MoC (P-6m2), K on Mo's site
functional: RPBE on r2SCAN geometries
remark: not checked against measurements
heat of solution of potassium (references: bulk K and bulk Mo): 10.10 eV

additional iridium atom in the amorphous TiSi2O6 matrix, charge state q = +3, electron chemical potential at midgap, average over the cells' most stable sites
functional: HSE06 on r2SCAN geometries
remark: not checked against measurements; a learned potential made the glass; the glass settled further in some cells
solution energy with a gas-phase Ir atom as reference: -2.31 eV

PtAl2 intermetallic (Fm-3m), Hf_{Pt}
functional: RPBE on r2SCAN geometries
remark: not checked against measurements
heat of solution of hafnium (references: bulk Hf and bulk Pt): 4.50 eV

an extra Sc atom in hydrogenated amorphous silicon carbide (SiC:H) with 42% H, charge +1, Fermi level at mid-gap, mean over cells' lowest sites
functional: r2SCAN
remark: not checked against measurements; the glass is a bond-switching model; the glass settled further in some cells
E_sol vs. bulk Sc: 0.42 eV
solution energy with a gas-phase Sc atom as reference: -3.59 eV

RuTi (Pm-3m), Ge on Ti's site, rich limits set by the pure elements or spontaneous vacancies, ignoring other compounds
functional: RPBE on r2SCAN geometries
remark: not checked against measurements
defect formation energy of dissolved Ge, Ru-rich chemical potentials, bulk Ge reference: -1.01 eV
defect formation energy of dissolved Ge, Ti-rich chemical potentials, bulk Ge reference: 0.47 eV

Ta4N5 (tantalum nitride) (I4/m), Mo_{Ta}, Δμ_i ≤ 0 and vacancy E_f ≥ 0 as the only bounds on the rich limits, no limits from other compounds
functional: optB86b-vdW on r2SCAN geometries
remark: not checked against measurements
defect formation energy of dissolved Mo, Ta-rich chemical potentials, bulk Mo reference: 1.73 eV
defect formation energy of dissolved Mo, N-rich chemical potentials, bulk Mo reference: -0.82 eV

TiSi (Pnma), Ta on Si's site, rich limits set by the pure elements or spontaneous vacancies, ignoring other compounds
functional: RPBE on r2SCAN geometries
remark: not checked against measurements
defect formation energy of dissolved Ta, Ti-rich chemical potentials, bulk Ta reference: 1.80 eV
defect formation energy of dissolved Ta, Si-rich chemical potentials, bulk Ta reference: 3.28 eV

WSi2 (tungsten silicide) (I4/mmm), Cl bound to the Si vacancy, Cl coordinated by 5 W and 5 Si, vacancy formation energy included, Cl from HCl releasing H2, removed Si referenced to elemental Si
functional: PBEsol on rescaled r2SCAN geometries
remark: not checked against measurements; vacancy energies converge slowly with the cell's size in this crystal
solution energy without ZPE correction: 4.67 eV
heat of solution with the ZPE correction calculated in r2SCAN: 4.66 eV